First-principles data

Compound	Symmetry	experimental value	Method	E_form [eV/atom]
Ga4SnSb2Se	I-42m	-	r²SCAN	-0.2
Cd2AuAlS4	I-42m	-	r²SCAN	-0.8
ZnRu4P2	P4/mmm, No. 123	-	r²SCAN	-0.2
BaSiP2	C2/c, No. 15	-	r2SCAN+rVV10	-0.8
ordered Sc0.125Al0.875N	Cm, No. 8	-	HSE	-1.5
Nb6Zr6C11	C2/m, No. 12	-	r²SCAN	-0.8
BaCuTe2	P4/nmm	-	r2SCANh	-1.1
ordered CuInSe1.5S0.5	C2, No. 5	-	r²SCAN	-0.6
MoZnBa2O6	Fm-3m, No. 225	-	r2SCAN+rVV10	-2.7
Zn17Ce2	R-3m, No. 166	-	r²SCAN	-0.3
ZrGeTe	P4/nmm	-	GGA-PBEsol	-0.9
Ir3Fe13	P4/mmm, No. 123	-	r²SCAN	-0.1
InBr	Cmcm	formation enthalpy -175.3 kJ/mol (298 K)	r2SCAN+rVV10	-0.7
germanium selenide (GeSe)	Cmcm, No. 63	GeSe (Pnma): formation enthalpy -50.3 kJ/mol (298.15 K)	r2SCAN+D4	-0.2
CuCa2Ge	Amm2, No. 38	-	r²SCAN	-0.4
CuNa2KO2	I4mm, No. 107	-	r²SCAN	-1.2
Ti2CdO5	Cmcm, No. 63	-	r²SCAN	-2.8
Ta3GeN	Cmcm, No. 63	-	r2SCAN+rVV10	-0.8
spinel Rh2CuS4	Fd-3m, No. 227	-	r²SCAN	-0.6
AlMg3La4	R-3m, No. 166	-	r²SCAN	-0.2
Rb2PtAs2	Cmcm	-	r²SCAN	-0.6
BiSb2Te3	P-3m1, No. 164	-	HSE06+D3	-0.2
Ba8CaNi7F32	P1	-	r2SCAN+U	-3.4
Sb2O3	Fd-3m	formation enthalpy -708.8 kJ/mol (cubic, 298 K)	r²SCAN	-1.4